With r2SCAN+rVV10, we obtain for C6H6AgNO3S (P21/c) a shortest N–H bond length of 1.02 Å, a shortest C–H bond length of 1.08 Å, a smallest carbon–carbon separation d_min of 1.38 Å, a shortest O–S bond length of 1.47 Å and a shortest Ag–N bond length of 2.23 Å. With r2SCAN meta-GGA, we obtain for Ba8 H1 Mg4 Sr1 (I4/m) a shortest Ba–H bond length of 2.92 Å, a shortest Sr–H bond length of 3.11 Å, a shortest Sr–Mg bond length of 3.68 Å and a shortest Ba–Mg bond length of 3.69 Å. With r2SCAN meta-GGA, we obtain for Ac2Fe2Ge2C (C2/m) a shortest Fe–C bond length of 1.83 Å, a shortest Fe–Ge bond length of 2.43 Å and a shortest Ac–C bond length of 2.85 Å. With r2SCAN meta-GGA, we obtain for Ag1 Pt1 Y2 (Amm2) a shortest Pt–Ag bond length of 2.91 Å, a shortest Y–Pt bond length of 2.95 Å and a shortest Y–Ag bond length of 2.98 Å. Calculations on Bi2 Co1 Rh1 Ti2 (Pm) with r2SCAN meta-GGA yield a shortest Ti–Co bond length of 2.55 Å, a shortest Co–Bi bond length of 2.59 Å and a shortest Ti–Rh bond length of 2.64 Å. With r2SCAN+rVV10, we obtain for C₁₄H₁₆N₁₄Zn (C2/m) a shortest C–H bond length of 1.08 Å, a smallest nitrogen–nitrogen separation d_min of 1.17 Å, a shortest C–N bond length of 1.32 Å and a shortest Zn–N bond length of 2.15 Å. With r2SCAN meta-GGA, we obtain for Cd1 O4 Ti1 Zn1 (Cmcm) a shortest Ti–O bond length of 1.81 Å, a shortest Zn–O bond length of 1.91 Å and a shortest Cd–O bond length of 2.29 Å. With r2SCAN+rVV10, we obtain for In2 P2 Sr1 (P2₁/m) a shortest In–P bond length of 2.59 Å and a shortest Sr–P bond length of 3.02 Å. With r2SCAN meta-GGA, we obtain for Rb₂CmNb₂O₇ (Cmcm) a shortest Nb–O bond length of 1.84 Å, a Cm–O nearest-neighbor distance of 2.37 Å and a shortest Rb–O bond length of 2.77 Å. With r2SCAN meta-GGA, we obtain for Ag3 Au2 Pd3 (Pmmm) a shortest Pd–Ag bond length of 2.82 Å, a shortest Pd–Au bond length of 2.82 Å and a smallest silver–silver separation d_min of 2.85 Å. With r2SCAN meta-GGA, we obtain for Au1 Sr1 Zn1 (P6̄m2) a shortest Au–Zn bond length of 2.61 Å and a shortest Sr–Au bond length of 3.37 Å. With r2SCAN meta-GGA, we obtain for Ca5 Hg3 (I4/mcm) a smallest mercury–mercury separation d_min of 3.06 Å and a shortest Ca–Hg bond length of 3.18 Å.